{"formula": "free-standing (-101) slab of monoclinic (P21/c) HfO2 with 8 cation layers", "case": "with 1 × (O replaced by 2 Cl) on each face per 35 Å² cell", "xc": "one-shot HSE06 on r²SCAN+rVV10 orbitals and geometries", "remark": "this method missed its lab check; the k-mesh can miss a band edge", "IE from the bulk valence band edge (two-face mean) [eV]": 9.72}
{"formula": "substrate-free Hf0.5Zr0.5O2 film 4 cation layers thick, cut parallel to the (110) plane of the non-polar Pbcn crystal", "case": "indexed on a 5.0 × 5.7 × 5.2 Å cell, Hf and Zr in alternate planes, bare", "xc": "one-shot HSE06 on r²SCAN+rVV10 orbitals and geometries", "remark": "this method missed its lab check; the k-mesh can miss a band edge", "IE from the bulk valence band edge (two-face mean) [eV]": 7.67}
{"formula": "Pca2_1 ZrO2 (101) slab in vacuum (8 cation layers)", "case": "polar axis c, with 1 × (Cl⁻ added on the positive face and H⁺ added on the negative face) per 37 Å² cell", "xc": "r²SCAN+rVV10", "remark": "the same calculation in HSE06 missed its lab check; sensitive to the arrangement of H; the k-mesh can miss a band edge", "IP (bulk VBM, P⁺ surface) [eV]": 7.30, "E_vac − E_VBM(bulk) at the negative polar surface [eV]": 6.15}